Computed values

Lu3Cu6ScIn2O12 [C2/m] (element: Cu) was studied in PBEsol+U+V (U and V by linear response), where its maximum local magnetic moment (PBEsol+U+V) equals 0.00 μ_B.
corundum-type V2O3 [R-3c] (element: V) was studied in PBEsol+U+V (U and V by linear response), where its maximum local magnetic moment (PBEsol+U+V) equals 1.50 μ_B.
Cs2MnO4 [Pnma, #62] (element: Mn) was studied in PBEsol+U+V (U and V by linear response), where its maximum local magnetic moment (PBEsol+U+V) equals 0.76 μ_B.
MnTi2O6 [P4_2/mnm, #136] (element: Mn) was studied in PBEsol+U+V (U and V by linear response), where its maximum local magnetic moment (PBEsol+U+V) equals 2.77 μ_B.
Within PBEsol+U+V (U and V by linear response), CrWO5 [P4/n, #85] (element: Cr) is found to have a maximum local magnetic moment (PBEsol+U+V) of 1.48 μ_B.